Computed values

| formula | symmetry | theory | ε′(633 nm) | ε2 at 633 nm |
|---|---|---|---|---|
| Heusler GaMnRu₂ | - | DFT (r2SCAN) | 4.2 | 30 |
| orthorhombic PtSc₂Se | Cmcm | DFT (r2SCAN) | 6.2 | 9.4 |
| tetragonal GaRu₃W₂ | P4/mmm | DFT (r2SCAN) | 8.7 | 36 |
| tetragonal C₂LaMnNi | I4̄m2 | DFT (r2SCAN) | 2.3 | 18 |
| La2Pd2Pt4P | I4/mmm | DFT (r2SCAN) | -1.5 | 13 |
| rhombohedral Ag₂Ca₄Zn | R3̄m | DFT (r2SCAN) | -9.2 | 4.6 |
| tetragonal In₃Pd₁₂Pt | P4/mmm | DFT (r2SCAN) | -8.2 | 18 |
| orthorhombic CaSn₅Sr₂ | Cmcm | DFT (r2SCAN) | 3.4 | 26 |
| orthorhombic CuFe₃ | Cmmm | DFT (r2SCAN) | -5.9 | 17 |
| YPd2Au6 | C2/m | DFT (r2SCAN) | -4.5 | 16 |
| orthorhombic CaN₄NiTa₂ | Cmcm | DFT (r2SCAN) | 16 | 8.4 |
| tetragonal AgMg₅Rh₄ | P4/mmm | DFT (r2SCAN) | -10 | 14 |
| CaNi4Ag | F-43m | DFT (r2SCAN) | -5.1 | 20 |
| tetragonal PdRhZr₄ | P4/mcc | DFT (r2SCAN) | -5.5 | 24 |
| FrKSb3 | Fmmm | r2SCAN+rVV10 | 7.2 | 3.5 |
| tetragonal IrRhScSn | I4̄m2 | DFT (r2SCAN) | 7.3 | 18 |
| cubic As₃Au₃Ba | Pm3̄n | r2SCAN+rVV10 | 4.1 | 25 |
| cubic dysprosium dialuminide (DyAl₂) | Fd3̄m | DFT (r2SCAN) | 4.4 | 38 |
| trigonal MoW₂ | P3̄m1 | DFT (r2SCAN) | 3.9 | 30 |
| tetragonal Ag₅SrY₄ | P4/mmm | DFT (r2SCAN) | -3.7 | 5.6 |
| orthorhombic CaCoGa₄ | Pmma | DFT (r2SCAN) | 4.1 | 35 |
| orthorhombic AuBaBi₃ | Pmn2₁ | r2SCAN+rVV10 | -1.5 | 21 |
| ScNiIrAl | F-43m | DFT (r2SCAN) | -1.7 | 9.4 |
| La3Pt2Si3 | Cmcm | DFT (r2SCAN) | 2.9 | 15 |
| orthorhombic NiSn₃Sr₂ | Fmmm | DFT (r2SCAN) | 3.0 | 13 |
| Sc2Ni3Zn2 | R-3m | DFT (r2SCAN) | 2.9 | 20 |
| monoclinic Co₂Hf₃Zr₄ | C2/m | DFT (r2SCAN) | 0.58 | 22 |
| cubic AlCr₂W | Fm3̄m | DFT (r2SCAN) | 19 | 18 |
| tetragonal Au₂Ca₅Sn | I4/mcm | DFT (r2SCAN) | -3.7 | 16 |
| tetragonal ordered MgGa₄.₅Al₀.₅ | P4/mmm | DFT (r2SCAN) | -54 | 21 |
| ScTiIrZn | F-43m | DFT (r2SCAN) | -0.21 | 14 |
| tetragonal Cu₄Ge₃SnY₂ | P4̄m2 | DFT (r2SCAN) | 2.5 | 22 |